Simulation summary

1. (2×2)-O/Ru(0001), 0.25 ML in hcp hollow sites, band of the Mo-O stretch of O bonded to Mo (one mode per cell) at the reacting site after the step MoO2Cl2 → MoO2Cl* + Cl*, 1.0 nm² cell: DFT (PBEsol) (remark: the product may have lower forms) mean bond distance of the stretching bonds 1.695 Å
2. Ge adatom on Cu(111): DFT (PBEsol) (remark: the same calculation in r2SCAN+rVV10 missed its lab check on barriers) lowest hopping diffusion barrier 0.067 eV
3. non-crystalline In-Ga oxide of metal composition In:Ga = 2:1, O atom (bonded to 2 In and 1 Ga; 2.45 Å from the defect) at an O vacancy holding two H (charge +2; as one H on metal and a hydroxyl; the missing O was bonded to 4 In; nearest metals In at 2.1 Å, In at 2.2 Å, In at 2.5 Å, In at 2.6 Å and Ga at 3.6 Å): HSE06 on r2SCAN geometries (remark: such values missed their lab check; a learned potential made the glass) oxygen-17 quadrupolar coupling C_Q 4.40 MHz
4. amorphous indium gallium zinc oxide with an atomic ratio of In:Ga:Zn = 2:1:2, O atom (of a hydroxyl; neighbours Ga at 2.00 Å (which has 5 O), In at 2.13 Å (5 O), In at 2.47 Å (5 O); H at 1.000 Å; 1.0 Å from the defect) at interstitial H (charge +1; as a hydroxyl; nearest metals Zn at 2.5 Å, Ga at 2.5 Å, Zn at 2.5 Å, In at 2.7 Å and In at 2.7 Å), 1 eV broadening, energy scale calibrated to ZnO's measured peak: LAK with a full core hole on r2SCAN geometries (remark: such values missed their lab check; a learned potential made the glass; includes a lasting rearrangement of the glass) leading-edge position of the O K-edge XAS at σ_abs = 0.25 Mb 533.37 eV, O K-edge absorption centroid position in the 528–548 eV window 539.85 eV, O K-edge XAS peak position (1st of 2 peaks) 535.5 eV, O K-edge XAS peak position (peak 2 of 2) 539.4 eV
5. O vacancy with 2 N in place of 2 O beside it near the interface of Al2SiO5 on GaN(0001), 0.8 Å into the amorphous Al2SiO5 from interface 1, the Ga face, (0001), of GaN against Al2SiO5: DFT (r2SCAN) (remark: one site in one model; involves a charge at which two N have bonded as N2 or its anion; the defect moves or rebonds away from this site; includes a wider rearrangement of the stack; an unsure charge correction; the same calculation in HSE06 missed its lab check) thermodynamic charge-state transition energy (+4/+3) from the valence band top of GaN 0.34 eV
6. ZnSe (F-43m) with Na replacing 1.56% of the Zn atoms (3.4×10²⁰ cm⁻³), periodic array of neutral dopants, at the undoped r2SCAN lattice, site symmetry -43m: DFT (r2SCAN) (remark: not checked against measurements) average bond length around Na 2.662 Å, off-centre displacement of sodium 0.00 Å, mean undoped-host bond length at the substitution site 2.454 Å
7. bare Ta(110) surface, ordered monolayer of the thiol C11H22S (R-SH → RS* + ½ H2, R = undec-10-enyl), 4.35 molecules per nm², 1 per cell: rev-vdW-DF2 (remark: this kind of calculation missed its lab check; such tilts were far too large) angle between the chain axis and the surface normal 36 degrees
8. a shorted capacitor of polar (Pca21) Hf0.5Zr0.5O2 (111) between Ir(111) electrodes, 6 cation planes thick, ordered alloy, fcc Ir strained to fit the film, abrupt single-domain model, polarization counted from cubic fluorite, with 1/2 O removed and 1/2 F added for each outermost cation at its top interface, at the bottom electrode: TASK on r2SCAN+rVV10 geometries (remark: the same calculation in r2SCAN+rVV10 missed its lab check; includes any change in the interface's bonding) switching-induced shift of the electron injection barrier (P away from minus toward the electrode) -0.18 eV
9. gas-phase oxidative addition Ru(chd)(CO)2 + H2S → RuH(chd)(SH)(CO)2, chd: 1,3-cyclohexadiene: ωB97M-V//ωB97X-D3(BJ) (remark: this method missed its lab check on transition metals' reaction enthalpies; a species has a lower, rearranged form; the path may end in a higher isomer of the product) reaction enthalpy ΔHr (298 K) -77.9 kJ/mol, Gibbs free energy of reaction at 100 °C and 1 bar -19.0 kJ/mol, Gibbs free energy of reaction at 200 °C and 1 bar -3.1 kJ/mol, Gibbs free energy of reaction at 300 °C and 1 bar 12.7 kJ/mol, Gibbs free energy of reaction at 400 °C and 1 bar 28.2 kJ/mol
10. Zr(CH3O)(MeCp) adsorbed on Si-terminated ZrSi2(021) (axes c < a < b): rev-vdW-DF2 adsorbate net charge from Bader charge analysis 0.50 e, work-function difference between the surface with and without the adsorbate, one adsorbate per 0.92 nm² -1.12 eV, upper end of the adsorbate's harmonic vibrational spectrum 3138 cm-1
11. bare Ir(111) surface, ordered monolayer of the carboxylic acid C7HF5O2 (R-COOH → RCOO* + ½ H2, R = pentafluorophenyl), 2.62 molecules per nm², 1 per cell: BEEF-vdW on rev-vdW-DF2 geometries (remark: not checked against measurements) work function of the bare surface 5.71 eV
12. amorphous indium gallium zinc oxide with an atomic ratio of In:Ga:Zn = 4:1:1, Ga atom (bonded to 5 O; 3.59 Å from the defect) at an O vacancy with one H 3.6 Å away (charge -1; as H on metal; the missing O was bonded to 2 In, 1 Ga and 1 Zn; the metals nearest to the vacant site are Zn at 1.8 Å, In at 1.8 Å, Zn at 2.5 Å, In at 2.7 Å and In at 3.5 Å): HSE06 on r2SCAN geometries (remark: such values missed their lab check; a learned potential made the glass; it may ionize in a larger cell; metals trap two of the electrons, and in HSE06 such forms are almost never as stable as charge +1) nuclear quadrupole coupling constant C_Q of ⁷¹Ga 16.1 MHz
13. surface reaction HfH(NH2)_ads → Hf(NH2)_ads + H_ads on HfN(100), Hf/N termination: harmonic transition-state theory on rev-vdW-DF2 (remark: this method missed its lab check on barriers) log10 of the forward rate coefficient in s⁻¹ at 200 °C -0.2, log10 of the forward rate coefficient in s⁻¹ at 300 °C 2.2, log10 of the forward rate coefficient in s⁻¹ at 400 °C 3.8, log10 of the reverse rate coefficient in s⁻¹ per surface site at 300 °C, for unit coverages of the reacting species 10.4
14. non-crystalline Ga-Zn oxide of metal composition Ga:Zn = 1:2, Zn atom (neighbours O at 1.91, 1.95, 1.96 and 2.13 Å; nearest metal Zn at 2.82 Å; 4.65 Å from the defect) at an O vacancy (charge +1; the missing O was bonded to 1 Ga and 2 Zn; nearest metals Ga at 1.6 Å, Zn at 1.9 Å, Zn at 2.1 Å, Ga at 2.9 Å and Zn at 3.4 Å): DFT (r2SCAN) (remark: a learned potential made the glass; this form is never the stable one in HSE06) s contribution to the local spin moment in the PAW sphere 0.002 electrons, p contribution to the atom's net spin in its projector augmented-wave (PAW) sphere 0.002 electrons, net spin of d character in the atom's projector augmented-wave sphere 0.001 electrons
15. amorphous indium gallium zinc oxide with an atomic ratio of In:Ga:Zn = 3:2:1, O atom (bonded to 1 In, 1 Ga and 1 Zn; 3.40 Å from the defect) at an O vacancy holding two H (charge +2; as one H on metal and a hydroxyl; the missing O was bonded to 1 In, 1 Ga and 1 Zn; nearest metals Zn at 1.9 Å, Ga at 1.9 Å, In at 2.3 Å, Ga at 3.3 Å and In at 3.7 Å): HSE06 on r2SCAN geometries (remark: such values missed their lab check; a learned potential made the glass) oxygen-17 quadrupolar coupling C_Q 5.13 MHz
16. GaN, S–vacancy complex (S_N–V_Ga), in its lowest form at each charge: hybrid DFT (HSE06) (remark: not checked against measurements) thermodynamic transition level ε(0/-1) relative to the valence band maximum at a hydrostatic volumetric strain of -1.5% 1.521 eV, thermodynamic transition level ε(0/-1) relative to the valence band maximum at a hydrostatic volumetric strain of +1.5% 1.526 eV, ε(0/-1) − E_VBM at -2% biaxial (001) strain 1.385 eV, ε(0/-1) − E_VBM at +2% biaxial (001) strain 1.486 eV, (0/-1) charge transition level above the VBM at -1% strain under uniaxial stress along [100], most favorable defect orientation 1.468 eV, (0/-1) charge transition level above the VBM at +1% strain under uniaxial stress along [100], most favorable defect orientation 1.506 eV